Calculated properties

| Formula | Symmetry | Case | Functional | Remark | Result |
|---|---|---|---|---|---|
| CdSiN2 | I-42d | - | PBEsol+D3(BJ) | doubtful: it includes the strain energy of another functional's geometry | formation energy -0.71 eV/atom |
| Pb₃SnSeSTe₂ | No. 6 | 2:2 superlattice | GGA-PBEsol | doubtful: the gap is so narrow that the bands may be inverted | hole mass (harmonic mean over directions) 0.108 m_e |
| Co₃Ga | No. 139 | - | PBEsol+SOC | - | density of states within about 0.4 eV of the Fermi level 1.340 states/eV per atom; largest spin moment on one atom 1.499 μB; largest orbital moment on one atom, in size 0.070 μB |
| PbFCl-type LaSeF | P4/nmm | - | HSE06 | - | volume 20.5 Å³/atom |
| Sr₂Y₂O₄IBr | No. 99 | 2:2 superlattice | HSE06 | - | formation energy -2.98 eV/atom |
| LiLa₂AuO₂Te₂ | No. 115 | - | HSE06 | - | calculated band gap 2.14 eV |
| CsHTe | No. 11 | - | LDA | - | electron effective mass 0.31 m_e |
| La₂AuZnGe₂ | No. 187 | - | GGA-PBEsol | - | formation energy -0.78 eV/atom |